Relaxed structures from a DFT study of interstitial Ni at the perfect screw dislocation in GaP (F-43m)

They can include metastable forms and reference structures, such as a clean host or a free molecule. Learned potentials proposed many of the starting structures, and made any amorphous part.

The defect in the dipole's cell (Ga288NiP288, charge +2, net moment 0.5 μB), relaxed in r2SCAN:
577
Lattice="20.4179 -18.8984 1.9269 19.8643 18.8984 -1.9277 0 0 15.4207" pbc="T T T"
Ga 28.942 9.828 -0.958
P 26.707 9.069 -0.755
P 13.3 8.997 -0.731
Ga 13.299 6.633 -0.646
Ga 15.525 9.794 -0.583
Ga 22.226 9.871 -0.553
P 15.521 12.157 -0.567
Ga 24.449 13.039 -0.591
P 17.793 5.887 -0.476
P 24.482 5.933 -0.541
Ga 20.011 6.7 -0.459
P 20.004 9.06 -0.514
P 22.222 12.233 -0.502
Ga 17.743 12.963 -0.477
P 22.279 2.769 -0.278
Ga 17.823 3.529 -0.32
P 17.722 15.323 -0.349
Ga 19.936 16.141 -0.312
P 19.855 18.496 -0.068
Ga 15.801 0.362 -0.017
Ga 22.313 0.417 0.018
Ga 39.12 0.385 -0.019
P 13.65 -0.489 0.059
P 26.689 -0.394 0.117
Ga 5.566 0.457 0.091
P 24.692 -3.534 0.431
Ga 13.579 -2.846 0.379
P 5.473 2.803 0.37
Ga 34.58 3.481 0.386
Ga 26.91 -2.723 0.549
Ga 28.791 0.526 0.549
P 32.354 2.66 0.551
Ga 7.699 3.548 0.615
Ga 11.348 -6.058 0.738
P 11.396 -3.739 0.663
P 7.699 5.919 0.723
P 29.224 -6.697 0.85
Ga 30.074 6.689 0.842
Ga 29.224 -9.066 0.924
P 30.079 9.05 0.927
Ga 9.93 6.66 1.042
P 9.938 9.026 0.967
P 9.087 -6.708 1.059
Ga 31.446 -5.922 1.149
P 27.822 6.002 1.15
P 31.429 -3.533 1.229
Ga 27.818 3.673 1.229
Ga 12.178 9.771 1.164
Ga 25.589 9.882 1.21
P 12.24 2.674 1.305
P 14.436 5.855 1.323
P 25.59 12.25 1.287
Ga 6.772 -2.662 1.44
Ga 16.658 6.658 1.426
Ga 23.361 6.731 1.391
P 16.652 9.021 1.36
P 23.357 9.092 1.355
Ga 18.874 9.828 1.41
P 18.866 12.189 1.446
Ga 14.406 12.929 1.354
Ga 21.087 13 1.444
P 4.557 -3.496 1.503
Ga 33.668 -2.807 1.492
P 10.312 -0.555 1.511
Ga 14.453 3.492 1.48
P 21.14 5.921 1.476
P 18.952 2.741 1.646
P 25.622 2.791 1.552
Ga 21.161 3.561 1.631
P 21.058 15.359 1.589
P 33.543 -0.451 1.793
Ga 2.188 0.421 1.903
Ga 12.451 0.351 1.86
Ga 19.035 0.389 1.95
Ga 35.784 0.363 1.893
P 16.833 -0.434 1.981
P 23.394 -0.386 1.998
P 6.693 -0.325 1.997
Ga 25.562 0.429 1.963
P 19.21 -16.159 2.179
Ga 21.429 -15.342 2.205
P 21.332 -3.553 2.24
Ga 16.89 -2.793 2.215
P 21.408 -12.982 2.349
P 14.677 -3.605 2.328
Ga 23.542 -2.738 2.294
P 35.73 2.709 2.261
Ga 4.356 3.582 2.307
Ga 16.932 -12.25 2.385
Ga 23.632 -12.18 2.429
P 16.927 -9.886 2.445
Ga 19.151 -9.082 2.405
P 19.143 -6.719 2.365
Ga 14.682 -5.965 2.45
Ga 21.363 -5.914 2.379
P 14.703 -13.053 2.474
P 23.631 -9.815 2.466
P 25.862 -6.647 2.539
Ga 10.202 -2.803 2.501
Ga 12.456 -9.108 2.643
Ga 25.858 -9.013 2.601
P 28.12 -3.485 2.58
P 8.826 2.88 2.629
Ga 31.22 3.533 2.611
P 12.46 -6.753 2.664
Ga 28.1 -5.87 2.716
P 31.222 5.894 2.706
Ga 8.748 0.559 2.898
Ga 28.952 9.866 2.903
Ga 7.965 -5.862 3.045
Ga 28.836 0.638 3.029
P 11.078 5.861 3.032
P 32.604 -6.77 3.065
P 28.961 2.958 3.145
Ga 11.078 3.49 3.131
Ga 26.699 6.774 3.114
P 13.304 8.997 3.133
P 26.708 9.125 3.119
P 7.989 -3.486 3.211
Ga 30.344 -2.803 3.213
Ga 13.308 6.635 3.215
P 24.482 5.967 3.32
P 20.001 9.056 3.338
Ga 15.529 9.792 3.274
Ga 22.225 9.867 3.295
P 15.527 12.154 3.293
P 22.219 12.227 3.347
Ga 24.447 13.029 3.255
P 34.82 -3.608 3.394
P 17.786 5.881 3.378
Ga 20.006 6.695 3.392
Ga 17.748 12.962 3.381
Ga 37.033 -2.792 3.524
Ga 3.409 -2.722 3.484
P 15.592 2.704 3.471
Ga 17.81 3.519 3.535
Ga 24.494 3.611 3.451
P 17.727 15.323 3.513
Ga 19.939 16.143 3.55
P 22.291 2.783 3.585
P 3.266 -0.376 3.812
P 36.979 -0.433 3.755
Ga 15.644 0.359 3.85
Ga 39.181 0.389 3.818
P 19.864 18.499 3.808
P 13.397 -0.456 3.937
P 20.169 -0.402 3.907
P 26.823 -0.312 3.889
Ga 5.448 0.426 3.905
Ga 22.356 0.434 3.905
Ga 32.612 0.374 3.852
P 22.558 -16.124 4.111
Ga 18.088 -15.378 4.14
Ga 20.227 -2.761 4.143
P 18.017 -3.577 4.155
Ga 13.532 -2.807 4.236
P 30.48 -0.543 4.221
P 5.484 2.795 4.225
P 18.064 -13.016 4.292
Ga 20.287 -12.208 4.285
P 20.28 -9.844 4.334
P 22.5 -6.674 4.329
Ga 18.033 -5.938 4.288
P 24.701 -3.501 4.273
Ga 34.617 3.509 4.251
P 24.755 -12.957 4.363
Ga 13.596 -12.254 4.447
Ga 15.816 -9.103 4.39
Ga 22.506 -9.041 4.378
P 15.814 -6.743 4.363
Ga 24.725 -5.871 4.423
Ga 26.913 -2.669 4.365
P 32.401 2.695 4.41
Ga 26.98 -12.175 4.538
P 13.593 -9.9 4.524
P 26.982 -9.815 4.549
P 11.284 -3.504 4.501
Ga 7.688 3.665 4.509
Ga 11.303 -5.898 4.588
P 7.681 5.995 4.589
P 29.228 -6.705 4.692
Ga 30.084 6.708 4.695
Ga 29.218 -9.071 4.768
P 9.94 9.034 4.816
P 30.085 9.065 4.779
P 9.082 -6.666 4.923
Ga 9.934 6.672 4.892
Ga 31.492 -6.062 4.983
P 31.544 -3.736 5.035
P 27.831 6.022 5.019
Ga 12.183 9.761 5.039
Ga 27.819 3.687 5.083
Ga 25.574 9.906 5.077
P 12.227 2.629 5.191
P 14.43 5.839 5.186
Ga 23.347 6.749 5.246
P 16.652 9.016 5.218
P 23.349 9.105 5.212
P 25.573 12.26 5.153
Ga 14.411 12.917 5.218
P 4.561 -3.511 5.35
Ga 33.731 -2.845 5.338
Ga 6.788 -2.698 5.268
Ga 14.445 3.47 5.349
P 21.133 5.929 5.332
Ga 16.655 6.652 5.283
Ga 18.876 9.826 5.266
P 18.871 12.189 5.303
Ga 21.094 13.001 5.3
P 25.627 2.862 5.408
P 21.069 15.362 5.446
Ga 8.717 0.519 5.517
P 18.949 2.745 5.498
Ga 21.154 3.571 5.48
P 33.812 -0.485 5.637
Ga 35.961 0.369 5.744
P 6.576 -0.373 5.785
P 16.845 -0.434 5.782
Ga 2.203 0.421 5.792
Ga 19.044 0.393 5.782
Ga 25.725 0.533 5.753
P 23.539 -0.353 5.869
Ga 12.357 0.318 5.929
P 19.226 -16.157 6.034
Ga 21.439 -15.343 6.058
P 21.365 -3.529 6.103
Ga 16.89 -2.79 6.058
P 35.765 2.706 6.114
Ga 4.357 3.581 6.148
P 21.414 -12.982 6.204
Ga 16.948 -12.233 6.244
P 19.158 -6.703 6.225
Ga 21.381 -5.896 6.237
P 14.678 -3.604 6.153
Ga 23.584 -2.716 6.156
P 14.724 -13.03 6.339
Ga 23.637 -12.179 6.285
P 16.94 -9.87 6.306
P 23.63 -9.816 6.32
Ga 19.163 -9.068 6.263
Ga 14.688 -5.964 6.292
Ga 25.858 -9.033 6.45
P 25.854 -6.666 6.384
P 28.084 -3.517 6.4
P 8.819 2.758 6.418
Ga 31.248 3.548 6.446
Ga 12.461 -9.098 6.466
P 12.459 -6.741 6.461
P 30.515 -0.602 6.49
Ga 28.084 -5.896 6.555
Ga 10.201 -2.891 6.569
P 31.222 5.905 6.56
Ga 30.345 -2.937 6.847
Ga 28.946 9.855 6.762
Ga 7.946 -5.867 6.917
P 10.294 -0.568 6.915
P 11.063 5.861 6.882
P 32.611 -6.788 6.95
P 28.983 2.933 6.963
Ga 11.037 3.494 6.961
Ga 26.689 6.792 6.967
P 13.303 8.985 6.998
P 26.699 9.134 6.976
P 7.95 -3.506 7.098
Ga 13.301 6.625 7.074
Ga 15.528 9.786 7.133
Ga 24.449 13.04 7.125
P 17.792 5.893 7.236
P 24.47 5.992 7.172
P 20.004 9.064 7.198
Ga 22.227 9.875 7.159
P 15.527 12.148 7.157
P 22.221 12.235 7.21
Ga 17.748 12.957 7.24
P 34.828 -3.622 7.269
Ga 3.422 -2.716 7.337
P 15.615 2.71 7.333
Ga 24.463 3.647 7.305
Ga 20.011 6.705 7.251
Ga 37.037 -2.799 7.389
P 22.28 2.79 7.435
Ga 17.821 3.536 7.39
P 17.727 15.316 7.377
Ga 19.94 16.138 7.407
Ga 32.573 0.322 7.493
Ga 28.915 0.702 7.557
P 3.347 -0.366 7.683
P 37.002 -0.444 7.656
Ga 15.797 0.369 7.697
Ga 39.185 0.388 7.699
P 19.866 18.492 7.668
P 13.648 -0.483 7.772
P 20.183 -0.39 7.758
Ga 22.4 0.442 7.751
Ga 5.564 0.457 7.802
P 26.875 -0.363 7.879
P 22.558 -16.121 7.973
Ga 18.109 -15.367 7.998
P 18.015 -3.563 8.009
Ga 20.233 -2.75 7.997
P 18.074 -13.01 8.149
Ga 20.295 -12.203 8.14
Ga 18.032 -5.928 8.143
P 24.73 -3.505 8.134
Ga 13.581 -2.839 8.092
P 5.473 2.804 8.081
Ga 34.594 3.466 8.092
P 24.757 -12.957 8.221
P 20.287 -9.841 8.19
Ga 15.813 -9.092 8.246
Ga 22.511 -9.039 8.235
P 15.808 -6.73 8.22
P 22.508 -6.672 8.185
P 32.368 2.619 8.229
Ga 13.595 -12.232 8.303
Ga 24.734 -5.879 8.278
Ga 26.971 -2.753 8.282
Ga 7.699 3.55 8.325
Ga 26.977 -12.16 8.422
P 13.581 -9.868 8.379
P 26.98 -9.804 8.415
P 11.399 -3.729 8.376
P 7.698 5.921 8.432
P 29.221 -6.702 8.538
Ga 11.354 -6.046 8.451
Ga 29.222 -9.07 8.622
Ga 30.088 6.705 8.558
P 30.085 9.062 8.639
P 9.934 9.03 8.672
P 9.091 -6.687 8.774
Ga 31.462 -5.982 8.819
P 31.472 -3.621 8.834
Ga 9.93 6.663 8.751
Ga 27.833 3.728 8.94
P 27.83 6.045 8.86
Ga 12.171 9.785 8.884
Ga 25.584 9.896 8.948
P 12.238 2.678 9.017
P 14.435 5.858 9.044
P 25.588 12.26 9.011
Ga 16.658 6.66 9.141
Ga 23.351 6.747 9.118
P 16.652 9.021 9.08
P 23.353 9.105 9.075
Ga 18.875 9.828 9.126
Ga 14.396 12.932 9.068
P 4.556 -3.495 9.217
Ga 33.689 -2.824 9.176
Ga 6.77 -2.66 9.153
P 10.307 -0.551 9.22
P 25.613 2.914 9.238
Ga 14.45 3.496 9.195
P 21.135 5.929 9.19
P 18.866 12.188 9.165
Ga 21.087 12.998 9.161
Ga 21.153 3.572 9.343
P 21.057 15.356 9.309
P 33.632 -0.47 9.446
P 18.948 2.745 9.354
Ga 2.195 0.419 9.626
Ga 12.444 0.354 9.571
Ga 35.84 0.352 9.578
Ga 25.692 0.606 9.618
P 16.837 -0.431 9.685
P 6.689 -0.323 9.711
Ga 19.041 0.393 9.652
P 23.556 -0.355 9.753
P 19.227 -16.157 9.897
Ga 21.439 -15.339 9.92
Ga 16.894 -2.79 9.923
P 14.681 -3.601 10.037
P 21.375 -3.528 9.954
Ga 23.605 -2.73 10.02
Ni 28.377 0.509 9.969
P 35.728 2.695 9.975
Ga 4.358 3.581 10.021
P 21.412 -12.98 10.062
Ga 16.935 -12.25 10.098
Ga 23.634 -12.181 10.14
Ga 19.159 -9.075 10.117
P 19.158 -6.708 10.076
Ga 21.382 -5.898 10.091
P 14.707 -13.063 10.183
P 16.933 -9.884 10.156
P 23.629 -9.818 10.176
P 25.854 -6.664 10.246
Ga 14.687 -5.961 10.161
Ga 10.2 -2.798 10.213
Ga 25.854 -9.025 10.309
P 28.099 -3.548 10.29
P 8.825 2.884 10.34
Ga 31.137 3.428 10.273
Ga 12.463 -9.102 10.356
P 12.465 -6.748 10.376
Ga 28.092 -5.917 10.419
P 31.189 5.817 10.403
P 30.353 -0.454 10.613
Ga 8.746 0.563 10.61
Ga 28.949 9.855 10.619
Ga 30.331 -2.821 10.695
P 28.906 2.626 10.673
P 11.076 5.868 10.743
P 32.588 -6.752 10.783
Ga 7.964 -5.857 10.763
Ga 11.077 3.496 10.843
P 26.71 9.098 10.843
P 7.988 -3.482 10.925
Ga 13.302 6.65 10.931
Ga 26.71 6.737 10.853
P 13.294 9.018 10.853
P 24.477 5.967 11.04
Ga 15.523 9.802 10.989
Ga 22.222 9.867 11.017
P 15.513 12.164 11.01
Ga 24.446 13.031 10.976
P 34.795 -3.605 11.113
P 17.785 5.88 11.091
Ga 20.004 6.696 11.108
P 20 9.056 11.054
P 22.219 12.226 11.064
Ga 17.738 12.966 11.096
Ga 37.012 -2.796 11.239
Ga 3.407 -2.723 11.201
P 15.59 2.702 11.181
Ga 17.807 3.519 11.246
Ga 24.476 3.615 11.195
P 17.708 15.326 11.231
P 22.278 2.782 11.29
Ga 19.924 16.142 11.264
Ga 32.473 0.369 11.384
P 3.266 -0.377 11.535
P 36.947 -0.44 11.487
Ga 39.155 0.382 11.546
P 19.842 18.496 11.531
P 13.391 -0.459 11.643
P 20.175 -0.406 11.594
Ga 5.448 0.426 11.623
Ga 15.636 0.356 11.552
Ga 22.362 0.434 11.605
P 22.561 -16.125 11.827
Ga 20.23 -2.765 11.848
Ga 18.083 -15.381 11.853
P 18.018 -3.583 11.861
Ga 13.528 -2.81 11.944
P 27.04 -0.385 11.856
P 5.485 2.796 11.939
P 18.061 -13.021 12.005
Ga 20.284 -12.211 11.997
P 20.278 -9.848 12.046
P 22.5 -6.68 12.043
Ga 18.03 -5.946 11.997
P 24.72 -3.519 12.005
Ga 34.556 3.475 11.956
P 24.756 -12.958 12.074
Ga 15.804 -9.121 12.1
Ga 22.504 -9.046 12.09
P 15.809 -6.757 12.072
Ga 24.729 -5.89 12.141
P 32.322 2.66 12.106
Ga 13.565 -12.297 12.152
Ga 26.982 -12.174 12.25
P 13.579 -9.933 12.231
P 11.281 -3.509 12.211
Ga 26.959 -2.77 12.152
Ga 7.689 3.669 12.222
P 26.982 -9.815 12.26
Ga 11.301 -5.904 12.3
P 7.683 6 12.302
P 29.22 -6.707 12.403
Ga 30.062 6.642 12.394
Ga 29.221 -9.07 12.479
P 9.937 9.046 12.531
P 30.071 9.014 12.484
P 9.08 -6.675 12.636
Ga 29.261 -0.207 12.596
Ga 9.935 6.681 12.605
Ga 31.457 -5.964 12.672
P 31.454 -3.606 12.692
P 27.849 5.837 12.701
Ga 12.165 9.817 12.746
Ga 27.85 3.43 12.76
Ga 25.577 9.889 12.793
P 12.227 2.628 12.901
P 14.43 5.839 12.894
P 16.65 9.017 12.928
P 23.35 9.093 12.929
P 25.575 12.247 12.866
Ga 14.388 12.948 12.927
Ga 33.666 -2.816 13.035
Ga 6.788 -2.698 12.982
P 21.132 5.922 13.044
Ga 16.653 6.652 12.994
Ga 23.35 6.734 12.973
Ga 18.874 9.827 12.978
P 18.868 12.189 13.013
Ga 21.091 13.002 13.011
P 4.562 -3.51 13.066
P 25.603 2.763 13.104
Ga 14.445 3.469 13.059
Ga 8.721 0.52 13.229
P 18.946 2.74 13.205
Ga 21.153 3.565 13.198
P 21.067 15.362 13.154
P 33.6 -0.459 13.3
Ga 35.811 0.352 13.431
P 6.581 -0.373 13.498
P 16.831 -0.444 13.477
Ga 2.187 0.42 13.509
Ga 19.026 0.385 13.468
Ga 25.641 0.427 13.548
P 23.454 -0.393 13.564
Ga 12.359 0.317 13.639
P 19.214 -16.163 13.748
Ga 21.43 -15.349 13.77
P 21.343 -3.553 13.811
Ga 16.881 -2.8 13.76
P 35.719 2.696 13.82
P 21.409 -12.988 13.915
P 19.145 -6.72 13.936
Ga 21.366 -5.916 13.949
P 14.669 -3.617 13.859
Ga 23.556 -2.746 13.872
Ga 4.354 3.58 13.86
P 14.695 -13.06 14.047
Ga 16.924 -12.253 13.953
Ga 23.633 -12.186 13.996
P 16.924 -9.889 14.016
P 23.625 -9.825 14.031
Ga 19.149 -9.084 13.974
Ga 14.677 -5.979 13.999
P 25.849 -6.681 14.105
P 8.822 2.759 14.129
Ga 12.445 -9.128 14.173
Ga 25.855 -9.044 14.163
P 12.449 -6.765 14.169
P 28.088 -3.571 14.163
Ga 31.139 3.483 14.199
Ga 28.084 -5.931 14.286
Ga 10.201 -2.895 14.279
P 31.19 5.855 14.272
Ga 7.945 -5.874 14.628
Ga 30.327 -2.885 14.609
P 10.297 -0.571 14.626
P 30.337 -0.54 14.641
P 11.063 5.863 14.592
Ga 26.71 6.705 14.645
P 32.571 -6.709 14.658
Ga 11.039 3.496 14.671
P 7.95 -3.512 14.809
P 28.932 2.694 14.752
P 34.779 -3.588 14.975
Ga 3.42 -2.714 15.047
P 15.617 2.704 15.041
Ga 24.495 3.575 15.039
Ga 36.999 -2.788 15.099
Ga 32.478 0.361 15.261
P 3.347 -0.365 15.391
P 20.116 -0.408 15.449
P 36.906 -0.434 15.353
P 22.553 -16.123 15.684
Ga 18.076 -15.383 15.703
P 17.992 -3.58 15.715
Ga 20.205 -2.766 15.7
Ga 20.282 -12.216 15.848
P 18.058 -13.024 15.856
P 24.757 -12.957 15.932
P 20.276 -9.854 15.9
Ga 22.501 -9.053 15.945
P 15.793 -6.746 15.929
P 22.492 -6.69 15.898
Ga 18.015 -5.943 15.852
Ga 13.564 -12.265 16.012
Ga 15.796 -9.111 15.956
Ga 24.716 -5.895 15.994
Ga 26.977 -12.158 16.136
P 13.563 -9.895 16.088
P 26.982 -9.802 16.131
